First-principles data

Task: estimate the DFT (r2SCAN) result for the oxygen-oxygen pair (O(C)–O(C)) in 4H-silicon carbide (P6_3mc, #186) (4H, q = 0, C site (4 × Si at 1.88–1.90 Å)) (remark: such values missed their lab check).
Answer: initial-state C 1s binding-energy shift from the perfect crystal (one atom 4.2 Å from the defect's centre) 0.18 eV and initial-state C 1s binding-energy shift from the perfect crystal (one atom 4.7 Å from the defect's centre) 0.07 eV

Task: estimate the DFT (r2SCAN) result for a hydrogen interstitial (H(i)) in cubic diamond (carbon) (net charge -1 e) (remark: such values missed their lab check).
Answer: initial-state C 1s binding-energy shift from the perfect crystal (mean over 2 atoms 1.2 Å from the defect's centre) -3.74 eV, initial-state C 1s binding-energy shift from the perfect crystal (mean over 6 atoms 2.0 Å from the defect's centre) -1.17 eV and initial-state C 1s binding-energy shift from the perfect crystal (mean over 7 atoms 2.6 Å from the defect's centre) -0.71 eV